{"compound": "SrAs2O6", "space_group": "No. 162", "method": "r²SCAN+rVV10", "enthalpy of formation [eV per atom]": -2.00}
{"compound": "Ti3CN2", "space_group": "No. 12", "method": "DFT-r2SCAN", "enthalpy of formation [eV per atom]": -1.66}
{"compound": "Sc5Se5S", "space_group": "No. 12", "method": "DFT-r2SCAN", "enthalpy of formation [eV per atom]": -1.97}
{"compound": "W2O5", "space_group": "No. 65", "method": "r²SCANh", "enthalpy of formation [eV per atom]": -2.13, "measured": "W2O5 (phase not stated): formation enthalpy = -337.9 kcal/mol (298 K)"}
{"compound": "Pt5HgP", "space_group": "No. 123", "method": "DFT-r2SCAN", "enthalpy of formation [eV per atom]": -0.25}
{"compound": "BaAu2GeS4", "space_group": "I222", "method": "r²SCAN+rVV10", "enthalpy of formation [eV per atom]": -0.86}
{"compound": "In7GaP8", "space_group": "F-43m", "method": "r²SCAN+rVV10", "enthalpy of formation [eV per atom]": -0.36}
{"compound": "Zn4Ge2O7(O3)", "space_group": "No. 44", "method": "DFT-r2SCAN", "enthalpy of formation [eV per atom]": -1.39}
{"compound": "Li7W5O16", "space_group": "No. 8", "method": "DFT-r2SCAN", "enthalpy of formation [eV per atom]": -2.26}
{"compound": "ZnBe3Te4", "space_group": "No. 215", "method": "DFT-r2SCAN", "enthalpy of formation [eV per atom]": -0.47}
{"compound": "BiSc3(BO3)4", "space_group": "R32", "method": "DFT-r2SCAN", "enthalpy of formation [eV per atom]": -2.95}
{"compound": "HfSnO4", "space_group": "No. 13", "method": "r²SCAN+rVV10", "enthalpy of formation [eV per atom]": -2.88}